a fit to the RPA's screening (on r2SCAN's bands) run on KAlTe2 (space group I4/mcm) finished: inverse range of the screening = 1.15 Å⁻¹